r²SCAN+rVV10 predicts that FeNi2Pt [I4/mmm] has a calculated density of 12.63 g/cm³, an energy above the convex hull of competing phases of 51 meV atom⁻¹, a cohesive energy E$_c$ of 5.40 eV/atom and a total DOS at the Fermi energy of 0.87 per eV per atom.

DD-RSH-CAM gives LBO (LBO) a computed DD-RSH-CAM E$_g$(min. direct) − E$_g$(fundamental) of 0.00 eV.